Computed values

We ran r²SCAN with HSE06's shift on SiZnOx glass (Si:Zn = 90:10) (remark: a learned potential made the glass) and found that its calculated Tauc gap energy ET is 5.95 eV and its refractive index at 633 nm is 1.488.